formula, method, work of separation W_sep [J m⁻²], shortest interfacial contact distance [Å], dipole-induced potential shift at the interface [eV]
cubic Na2Se(111) on rhombohedral ZnPtF6(01-12), r2SCAN+rVV10, 0.42, 2.23, -2.43